First-principles data

## low-density amorphous InGaZnO$_4$ (5.24 g/cm³), O atom (neighbours Ga at 1.78 Å (which has 4 O), Ga at 1.89 Å (4 O), Zn at 1.93 Å (4 O); 3.51 Å from the defect) at an O vacancy holding one H (charge -1; as H on metal; the missing O was bonded to 2 In and 1 Zn; nearest metals In at 1.6 Å, In at 1.8 Å, Zn at 2.2 Å, Zn at 2.6 Å and In at 3.4 Å)
LAK on r2SCAN geometries results
remark: such values missed their lab check; a learned potential made the glass; metals trap two of the electrons, and in HSE06 such forms are almost never as stable as charge +1
quadrupole coupling C_Q of ¹⁷O: 4.91 MHz
field-gradient asymmetry η: 0.46